r2SCAN gives Tb₂Pd₂Sn in P4/mbm an Im ε_inter at ħω = 3 eV of 16 and an Im ε_inter at ħω = 5 eV of 6.5.

r2SCAN predicts that Ag₃Sc₃AlSe₈ in R3̄m has an Im ε_inter at ħω = 0.5 eV of 8.5, an Im ε_inter at ħω = 0.75 eV of 2.7, an Im ε_inter at ħω = 1 eV of 1.4, an Im ε_inter at ħω = 1.25 eV of 0.87, an Im ε_inter at ħω = 1.5 eV of 0.54 and an Im ε_inter at ħω = 2 eV of 1.5.

r2SCAN gives Ag₅Al₃ in P1 an Im ε_inter at ħω = 3 eV of 9.1 and an Im ε_inter at ħω = 5 eV of 3.7.

r2SCAN predicts that PtSi₂ in Cmce has an Im ε_inter at ħω = 0.5 eV of 42, an Im ε_inter at ħω = 0.75 eV of 38, an Im ε_inter at ħω = 1 eV of 27, an Im ε_inter at ħω = 1.25 eV of 18, an Im ε_inter at ħω = 1.5 eV of 18 and an Im ε_inter at ħω = 2 eV of 14.

r2SCAN gives Pt₅InGa in P4/mmm an Im ε_inter at ħω = 3 eV of 12 and an Im ε_inter at ħω = 5 eV of 6.7.

r2SCAN predicts that La₂PdGa₂ in C2/m has an Im ε_inter at ħω = 0.5 eV of 67, an Im ε_inter at ħω = 0.75 eV of 48, an Im ε_inter at ħω = 1 eV of 40, an Im ε_inter at ħω = 1.25 eV of 28, an Im ε_inter at ħω = 1.5 eV of 22 and an Im ε_inter at ħω = 2 eV of 13.

r2SCAN gives Pd₂Au₂Zn in C2/m an Im ε_inter at ħω = 3 eV of 9.7 and an Im ε_inter at ħω = 5 eV of 5.5.

r2SCAN predicts that Sr₃N₂ in R3̄ has an Im ε_inter at ħω = 3 eV of 4.2 and an Im ε_inter at ħω = 5 eV of 2.6.

r2SCAN+rVV10 predicts that LaAuSnS in R-3m has an Im ε_inter at ħω = 3 eV of 12 and an Im ε_inter at ħω = 5 eV of 7.5.

r2SCAN gives Sr₆Sn₂Ge in P6̄2m an Im ε_inter at ħω = 0.5 eV of 4.6, an Im ε_inter at ħω = 0.75 eV of 2.8, an Im ε_inter at ħω = 1 eV of 3.4, an Im ε_inter at ħω = 1.25 eV of 7.7, an Im ε_inter at ħω = 1.5 eV of 13 and an Im ε_inter at ħω = 2 eV of 20.

r2SCAN predicts that Sc₂B₃C₂ in Cmmm has an Im ε_inter at ħω = 3 eV of 8.5 and an Im ε_inter at ħω = 5 eV of 5.6.

r2SCAN gives CoNiZn₂ in Cmmm an Im ε_inter at ħω = 3 eV of 11 and an Im ε_inter at ħω = 5 eV of 8.3.

r2SCAN predicts that MgAg₂Ga₅ in Pbam has an Im ε_inter at ħω = 0.5 eV of 158, an Im ε_inter at ħω = 0.75 eV of 87, an Im ε_inter at ħω = 1 eV of 54, an Im ε_inter at ħω = 1.25 eV of 47, an Im ε_inter at ħω = 1.5 eV of 37 and an Im ε_inter at ħω = 2 eV of 26.

r2SCAN predicts that Cu₃MnS₄ in I4̄2m has an Im ε_inter at ħω = 0.5 eV of 24, an Im ε_inter at ħω = 0.75 eV of 6.7, an Im ε_inter at ħω = 1 eV of 2.7, an Im ε_inter at ħω = 1.25 eV of 1.4, an Im ε_inter at ħω = 1.5 eV of 0.84 and an Im ε_inter at ħω = 2 eV of 0.71.

r2SCAN+rVV10 gives Ca₄P in Pm3̄m an Im ε_inter at ħω = 3 eV of 5.7 and an Im ε_inter at ħω = 5 eV of 4.1.

r2SCAN predicts that Mg₂AgAu in P4/mmm has an Im ε_inter at ħω = 0.5 eV of 36, an Im ε_inter at ħω = 0.75 eV of 29, an Im ε_inter at ħω = 1 eV of 28, an Im ε_inter at ħω = 1.25 eV of 31, an Im ε_inter at ħω = 1.5 eV of 20 and an Im ε_inter at ħω = 2 eV of 9.8.